At the r2SCAN meta-GGA level, the (010) wurtzite-kesterite ZnAg2SiS4 surface shows an ionisation energy of 6.11 eV.

According to r2SCAN+rVV10, the (010) SnZnLi2Se4 surface in No. 7 has an ionisation energy of 6.20 eV.

According to r2SCAN+rVV10, the (100) CsSbSe2 surface in No. 14 has an ionisation energy of 4.76 eV.

At the r2SCAN+rVV10 level, the (110) Sn2ZrSe4 surface in No. 55 shows an ionisation energy of 4.78 eV.

According to r2SCAN meta-GGA, the (011) Ca2P2Se6 surface in No. 14 has an ionisation energy of 5.81 eV.

According to r2SCAN meta-GGA, the (120) Y2TeO6 surface in No. 19 has an ionisation energy of 6.24 eV.

According to r2SCAN meta-GGA, the (11-23) Th3AsN3 surface in No. 148 has an ionisation energy of 4.08 eV.

At the r2SCAN meta-GGA level, the (110) surface of Nb2SbO6F in Imma shows an ionisation energy of 7.20 eV.

At the r2SCAN+rVV10 level, the (01-12) 1:2 ordered perovskite barium zinc tantalate surface shows an ionisation energy of 5.82 eV.

At the r2SCAN meta-GGA level, the (100) pyrite-type GeN2 surface shows an ionisation energy of 5.17 eV.

According to r2SCAN meta-GGA, the (210) ZrGd2O5 surface in No. 62 has an ionisation energy of 6.11 eV.

At the r2SCAN+rVV10 level, the (110) CdMg2S3 surface in No. 36 shows an ionisation energy of 6.74 eV.

At the r2SCAN+rVV10 level, the (011) ReLi5N4 surface in No. 59 shows an ionisation energy of 4.51 eV.

According to r2SCAN meta-GGA, the (0001) cadmium metagermanate ilmenite surface has an ionisation energy of 5.81 eV.

At the r2SCAN meta-GGA level, the (111) surface of HfO2 (hafnia) in No. 60 shows an ionisation energy of 7.00 eV.

According to r2SCAN meta-GGA, the (0001) BiLa3O6 surface in No. 148 has an ionisation energy of 3.95 eV.

According to r2SCAN meta-GGA, the (11-20) Be3CdS4 surface in No. 160 has an ionisation energy of 6.01 eV.

According to r2SCAN meta-GGA, the (10-1) surface of BaS2 in C2/c has an ionisation energy of 4.97 eV.

At the r2SCAN+rVV10 level, the (101) SbTeSe3 surface in No. 2 shows an ionisation energy of 5.19 eV.

According to r2SCAN+rVV10, the (111) surface of ThO2 (thoria) in No. 225 has an ionisation energy of 6.21 eV.

According to r2SCAN+rVV10, the (001) PbFCl-type zirconium oxysulfide surface has an ionisation energy of 6.98 eV.

According to r2SCAN meta-GGA, the (100) surface of Sr4SnN4 in C2/c has an ionisation energy of 2.84 eV.

According to r2SCAN meta-GGA, the (100) surface of Tb2TeS2 in Pnma (remark: 4f levels left out) has an ionisation energy of 5.10 eV.

At the r2SCAN+rVV10 level, the (111) HgRb2AsI6 surface in No. 225 shows an ionisation energy of 5.75 eV.